Simulation summary

We ran PET-OMAD-S (machine-learned potential) on SnGe4SeTe4 in No. 8 (remark: without LO-TO splitting) and found that its highest Γ-point phonon frequency is 175 1/cm.
We ran PET-OMat-S (machine-learned potential) on MgGeN2 in No. 156 (remark: without LO-TO splitting) and found that its highest Γ-point phonon frequency is 787 1/cm.